At the rev-vdW-DF2 level, the band of the Ge-H stretch of GeH bonded to Ge and two Si (2 modes per cell) at the reacting site before the step H* + H* → H2(g) (at two bonded surface atoms (Ge-H and Ge-H)) on Si(110) covered with adsorbed H (cell area 1.3 nm²) shows a mean length of the stretching bonds of 1.555 Å.
According to GGA-PBEsol, the band of the antisymmetric Mo-F stretch of F bonded to Mo (mixed with the motion of the slab's own bonds; wag of NH2 bonded to Si; one mode per cell) at the reacting site after the step N-H* + MoF6 → N-MoF5* + HF on β-Si3N4(0001) with 6.0 NH2 and 6.0 NH per nm² (1.5 nm² cell) (remark: the product may have lower forms) has a mean length of the stretching bonds of 1.895 Å.
According to r²SCAN+rVV10, the band of the antisymmetric C-H stretch of CH3 bonded to C (5 modes per cell) at the reacting site before the step O-H* + O-Hf(NEtMe)3* → (O)2Hf(NEtMe)2* + HNEtMe (earlier: Hf(NEtMe)4 binds at O-H and loses NEtMe as HNEtMe) on a-SiO2 (4.1 OH/nm²) (cell area 1.5 nm²) (remark: one small patch, and a learned potential made the glass) has a mean length of the stretching bonds of 1.093 Å and a Cartesian force constant between the bond's two atoms (along the bond) of 29.9 eV/Å².
At the GGA-PBEsol level, the band of the O-H stretch of hydrogen-bonded OH bonded to two Al (one mode per cell) at the reacting site after the step O-H* + MoOCl4 → O-MoOCl3* + HCl on hydroxylated α-Al2O3(0001) surface with 15.3 bridging OH groups per nm² (cell area 1.4 nm²) (remark: the product may have lower forms) shows a mean length of the stretching bonds of 0.979 Å.
At the GGA-PBEsol level, the band of the antisymmetric Hf-O stretch of O bonded to three Hf (mixed with the antisymmetric Hf-O stretch of O bonded to two Hf; skeletal bend at Hf bonded to seven O; one mode per cell) at the reacting site before the step (O)2HfCl2* + H2O → (O)2HfCl(OH)* + HCl (earlier: HfCl4 binds at O-H and loses Cl as HCl, then the grafted group loses Cl as HCl to another O-H) on hydroxylated (-111) surface of monoclinic HfO2 with 2.3 terminal OH/nm² and 2.3 bridging OH/nm² (cell area 1.3 nm²) shows a mean length of the stretching bonds of 2.048 Å.